DFT results

- SSe5Sn2Zr, two-dimensional crystal: r²SCAN mean distance to the nearest neighbour 2.659 Å, height between the outermost atoms 3.245 Å, lattice constant a 3.798 Å, lattice constant b 19.93 Å, mean distance from S to its 3 nearest neighbours 2.597 Å, mean distance from Se to its 3 nearest neighbours 2.716 Å
- HfTi3N2 in Amm2, (010) surface, 13.9 Å film: r²SCAN mean distance to the nearest neighbour 2.082 Å, distance between the film's outermost nuclei 13.01 Å, shortest distance between two atoms 1.998 Å
- (100) tetragonal Ag2Si2Sr surface in I4/mmm, 8.6 Å film: LDA mean distance to the nearest neighbour 2.580 Å, distance between the film's outermost nuclei 6.612 Å, shortest distance between two atoms 2.311 Å
- alpha-CuV2O6 in P-1, (100) surface, 10.0 Å film: LDA mean distance to the nearest neighbour 1.718 Å, distance between the film's outermost nuclei 8.802 Å, shortest distance between two atoms 1.652 Å
- CoPt, (11-20) slab, about 8 Å thick ({110} on the underlying cubic axes), with Fe for the outermost Co: LDA mean distance to the nearest neighbour 2.510 Å, height between the outermost atoms 6.569 Å, distance from a replaced site to the nearest atom of the rest of the film 2.434 Å
- TiNbGe4 in Amm2, (010) surface, 9.3 Å film: PBE mean distance to the nearest neighbour 2.615 Å, distance between the film's outermost nuclei 7.660 Å, shortest distance between two atoms 2.535 Å
- (0001) hexagonal Pb2W surface in P6_222, 12.7 Å film: PBE mean distance to the nearest neighbour 2.909 Å, distance between the film's outermost nuclei 10.77 Å, shortest distance between two atoms 2.721 Å
- (11-20) trigonal AsGaInN surface in P3m1, 3.7 Å film: PBE mean distance to the nearest neighbour 2.095 Å, distance between the film's outermost nuclei 3.053 Å, shortest distance between two atoms 1.880 Å